Computed values

hydroxylated monoclinic HfO2(001), with 7.6 bridging OH per nm², surface Hf atom (bonded to 6 O, and to O of the adsorbate; 1.1 Å below the adsorbate-free surface's top heavy atom) beside reacted hexafluoroacetylacetone (enol) (split into C5HF6O2 (on Hf) and H (on O)), coverage 0.95 per nm²
functional: r²SCAN ΔSCF on r²SCAN+rVV10 geometries
remark: its lab check passed, but had no case like this; its calibration, in a metal, may not carry over; other products may be lower; less sure for a transition metal in a compound
core-level Hf 4f7/2 binding energy (from the vacuum level of the adsorbate-free surface, calibrated to one measured line): 21.85 eV